Calculated properties

## AlB2-type LuB2(11-22) in P6/mmm, #191
DFT (r2SCAN) results
workfunction: 3.4 eV

## NdVO4 in I41/amd, (100) surface
DFT (r2SCAN) results
remark: 4f levels left out
ionization energy: 7.4 eV